Crystal; Symmetry; Case; Functional; Result
triclinic Na2Te4O9 (sodium tetratellurite); P-1; (10-1) facet; r2SCAN meta-GGA; surface energy 0.3 J/m2
rhombohedral potassium barium iodide (KBaI3); R3c; -; r2SCAN+rVV10; volume 51 Å³/atom